Simulation summary

Q: What does DFT-LDA give for rhombohedral ordered Cd₀.₈Zn₀.₂Te in R3m, No. 160?
A: The calculated min. direct gap is 0.393 eV.
In experiments on Cd0.8Zn0.2Te (alloy, F-43m), the optical gap is 1.57 eV (300 K, transmission cut-on energy, optical transmission).

Task: estimate the HSE06 hybrid DFT result for rhombohedral ordered Na₀.₅Li₀.₅SnBr₃ in R3, No. 146.
Answer: calculated min. direct gap 3.704 eV, directional harmonic mean hole mass ⟨1/mh*⟩⁻¹ 1.013 mₑ, G_Hill 4.06 GPa, Hill Young's modulus EH 10.41 GPa, C11 15.59 GPa and C12 8.19 GPa

Task: estimate the HSE06 hybrid DFT result for orthorhombic ordered Rb₀.₅K₀.₅BrF in Cmcm, No. 63.
Answer: calculated min. direct gap 3.485 eV

Task: estimate the DFT-LDA result for tetragonal CsBe₄As₃ in P4/mmm, No. 123.
Answer: calculated min. direct gap 0.708 eV

Task: estimate the HSE06 hybrid DFT result for KAuGe2 in P4/mmm.
Answer: calculated min. direct gap 0.886 eV and directional harmonic mean hole mass ⟨1/mh*⟩⁻¹ 0.476 mₑ

Q: What does WC give for K2CdSiTe4 in I-42m?
A: The calculated min. direct gap is 1.097 eV.

Task: estimate the HSE06 hybrid DFT result for cubic ordered Hg₀.₇₅Zn₀.₂₅S in P4̄3m, No. 215.
Answer: calculated min. direct gap 1.038 eV

Q: What does evGW0@PBEsol give for CdI2-type hafnium disulfide (at 4 GPa)?
A: The calculated min. direct gap is 2.738 eV.

Task: estimate the HSE06+D3 result for SbF3 in Ama2 (at 1.5 GPa).
Answer: calculated min. direct gap 6.110 eV

Q: What does HSE06 hybrid DFT give for triclinic MgSb₄O₈ in P1̄, No. 2 (fixed MgBi₄O₈ cell)?
A: The calculated min. direct gap is 2.868 eV.

Task: estimate the MVS result for HfTi2O6 in Cm.
Answer: calculated min. direct gap 2.908 eV

Task: estimate the HSE06 hybrid DFT result for geikielite (magnesium titanate) in R3̄, No. 148 ([0001] axis strained by -4.5%, remaining dimensions unchanged).
Answer: calculated min. direct gap 5.342 eV
Experiment gives unstrained MgTiO3 (R-3) a band gap of 3.7 eV (298 K).